Within PET-OMat-S (machine-learned potential), HfTaNb₄N₆ (P3m1) is found to have a heat of formation of -1.1 eV per atom.